{"compound": "hydroxylated monoclinic HfO2(-111), with 2.3 terminal OH and 2.3 bridging OH per nm²", "system": "C atom (bonded to 3 H and C; one of 8 alike) of intact adsorbed Ti(OiPr)4, coverage 0.57 per nm²", "method": "HSE06 ΔSCF on r²SCAN+rVV10 geometries", "remark": "not checked against measurements", "core-level C 1s binding-energy shift (relative to C bonded to 3 H and C in gaseous Ti(OiPr)4) [eV]": -0.46}